Calculated properties

KO₂Cl (C2/c, no. 15) by DFT-PBEsol -> ⟨d⟩ from the K site to its 6 NNs 2.756 angstrom